Calculated properties

Q: What does RPBE on r2SCAN geometries give for one impact of a neutral 25 eV Kr atom on Si(100)-(2×1):Cl with one Cl per dimer Si atom (incidence normal to the surface, impact site 0.1 Å from the uppermost Si atom, passing 0.75 Å from Cl sitting 1.9 Å above the top and 0.10 Å from Si sitting at the top, target at 0 K) (remark: not checked against measurements; one trajectory, not a mean)?
A: The post-impact energy of the relaxed slab and all species leaving it, kinetic energy excluded, with respect to the original slab and the isolated projectile is 5.02 eV.